LAK on r2SCAN geometries run on amorphous InGaZnO4 with a low mass density of 5.53 g cm⁻³, In atom (bonded to 5 O; to 6 O without the defect; 2.42 Å from the defect) at an O vacancy holding one H (charge +1; as H on metal; the missing O was bonded to 3 In and 1 Ga; nearest metals Ga at 1.9 Å, In at 2.3 Å, In at 2.4 Å, In at 2.5 Å and In at 3.0 Å) (remark: such values missed their lab check, which had only other elements; a learned potential made the glass) finished: ¹¹⁵In NQCC (C_Q) = 222 MHz